With MACE-MPA-0 (machine-learned potential), we obtain for FeGa6Ge2 (space group P-62m, hexagonal) (in the FeAl6Ge2 lattice) a C44 of 17.85 GPa, a Poisson's ratio from the Hill-averaged bulk and shear moduli of 0.449, a polycrystalline P-wave velocity of 3.997 km s⁻¹, a polycrystalline transverse sound velocity of 1.216 km s⁻¹ and a θ_D from the mean sound velocity of 164.1 K.

Calculations on Fe2CoGe (space group P4/mmm, tetragonal) with HSE06 hybrid DFT (remark: doubtful) yield a C44 of 86.60 GPa and a Poisson's ratio from the Hill-averaged bulk and shear moduli of 0.269.